{"formula": "short-circuited Ru/wz-Al0.86B0.14N/Ru heterostructure with all layers (0001)-oriented", "case": "8-cation-plane film with zigzag chains of the minority cation, hcp Ru strained to the film lattice, single domain, counting planes from the interface P is directed away from", "xc": "r2SCAN+rVV10", "remark": "not checked against measurements; an interface reacted", "out-of-plane polar cation–anion displacement δz in cation plane 7 [Å]": 0.57, "out-of-plane polar cation–anion displacement δz in cation plane 8 [Å]": 0.60}